DFT results

When magnesium telluride [R-3m, no. 166] (-3% strain along [11-20], no Poisson relaxation) is calculated with r2SCAN+D4, the elastic strain energy is 5.408 meV per atom and the uniaxial stress (tension positive) is -1.748 GPa. We ran SG4 on Pb7C3 [Imm2, no. 44] and found that its volume per atom is 25 A^3/atom. We ran PBEsol on KSeO4 [P-1, no. 2] (remark: without LO-TO splitting) and found that its top zone-centre optical mode is 932 1/cm. We ran PET-OMAD-S (machine-learned potential) on Zn4STe3 [R3m] and found that its enthalpy of formation is -0.5 eV per atom. We ran HSE06 on CdHg5Te6 [P3m1, no. 156] ([0001] axis strained uniaxially by +1.6%) and found that its volume per atom is 36 A^3/atom. We ran LDA on CaZnSn [P63mc, no. 186] and found that its electronic DOS in a window of about ±0.2 eV centered on the Fermi energy is 0.114 states/eV per atom. We ran r2SCAN on LaRh2Zn3 [P6/mmm, no. 191] and found that its min. optical phonon freq. at Γ (imag. as negative) is 85.60 1/cm. We ran r2SCAN on TiMnNiAl [F-43m] and found that its volume per atom is 12 A^3/atom.